Calculated properties

When Hg2ZnS2Se (I4mm) is calculated with DFT (PBEsol) (remark: doubtful: two programs disagree under PBEsol), the extinction coefficient at 589 nm is 0.882. We ran SCAN on In3PAsSb (Pm) (-2.4% uniaxial strain along [100]) (remark: doubtful) and found that its extinction coefficient at 589 nm is 1.246. When In3Al3PSb5 (Pmm2) is calculated with r2SCAN meta-GGA (remark: doubtful), the extinction coefficient at 589 nm is 4.590 and the refractive index at 193 nm is 0.635. We ran r2SCAN meta-GGA on PdAuAg2Bi6 (P2) (remark: doubtful) and found that its extinction coefficient at 589 nm is 4.299. When CoFeBi2O8 (Cmmm) is calculated with DFT (PBEsol) (remark: doubtful: two programs disagree under PBEsol), the extinction coefficient at 589 nm is 2.293. When Ta2WSi3C6 (P3m1) is calculated with r2SCAN meta-GGA (remark: doubtful: two programs disagree under PBEsol), the extinction coefficient at 589 nm is 1.763. When As4Se2S3 (C2/c) is calculated with HSE06+D3(BJ) (remark: doubtful), the extinction coefficient at 589 nm is 0.189. When Bi4Ti3O12 (bismuth titanate) (I4/mmm) (at 7.5 GPa) is calculated with r2SCAN0, the extinction coefficient at 589 nm is 0.000. When Ti4Co3IrAs4 (P-43m) is calculated with DFT (PBEsol) (remark: doubtful: two programs disagree under PBEsol), the extinction coefficient at 589 nm is 1.488. We ran r2SCAN meta-GGA on Lu3ScSb4 (Pm-3m) (-3% uniaxial strain along [111]) (remark: doubtful) and found that its extinction coefficient at 589 nm is 1.793. We ran DFT (PBEsol) on AgSnTlS3 (Cmcm) (+1.6% biaxial strain in the (001) plane, other dimensions held) (remark: doubtful) and found that its extinction coefficient at 589 nm is 1.540. We ran GW (G0W0 from r2SCAN) on Sr2FeAsO6 (I4/m) (spins alternating (110) planes) and found that its extinction coefficient at 589 nm is 0.000. When W3MoO12 (I4mm) (+2.4% uniaxial strain along [100]) is calculated with GW (G0W0 from r2SCAN) (remark: doubtful), the extinction coefficient at 589 nm is 0.340. We ran HSE06 hybrid DFT on In4Al2Sb3As3 (P-4m2) (remark: doubtful) and found that its extinction coefficient at 589 nm is 0.644. When Ti2SnMoS8 (Pmm2) (on the lattice of Ti2VMoS8) is calculated with r2SCAN+rVV10 (remark: doubtful), the extinction coefficient at 589 nm is 1.383. When Mn3AuN (P-4m2) is calculated with DFT (PBEsol) (remark: doubtful: two programs disagree under PBEsol), the extinction coefficient at 589 nm is 3.238.